Simulation summary

Q: What does PET-OMat-S (machine-learned potential) give for Pb2HgI6 (P3m1) (remark: doubtful: it includes the strain energy of another functional's geometry)?
A: The heat of formation is -0.64 eV per atom.